Computed values

crystal; space group; functional; result
NbAsTe; Immm; r²SCAN; "shear modulus 57 GPa; Young's modulus 142 GPa"
Mg3In2S6; R3; HSE; "calculated least direct gap 2.69 eV; calculated band gap with spin-orbit coupling 2.68 eV"
β-UNiO4 (001); -; HSE06, as a correction to r²SCAN+U+rVV10; "ionisation energy by HSE06 7.62 eV; electron affinity by HSE06 at the most stable face 4.41 eV"
CaAsI; P21/m; r²SCAN; "shear modulus 15 GPa; Young's modulus 35 GPa"